DFT results

| compound | symmetry | case | functional | remark | E_surf [J/m2] |
|---|---|---|---|---|---|
| SrRhZn | P4/nmm | (100) surface, 4.5 Å film | r2SCAN+rVV10+SOC | - | 1.04 |
| (112̄0)-oriented rhombohedral KInSbH surface | R3m, No. 160 | 13.6 Å thin film | PET-OMat-S+D3(BJ) (machine-learned potential) | - | 0.46 |
| (110)-oriented tetragonal Ti₃RuZn₂ surface | P4/mmm, No. 123 | 10.9 Å thin film | LDA | doubtful: it includes the strain energy of another functional's geometry | 2.36 |
| (0001)-oriented hexagonal MgNi₃ surface | P6₃/mmc, No. 194 | 8.2 Å thin film | CHGNet 0.3.0 (machine-learned potential) | - | 1.26 |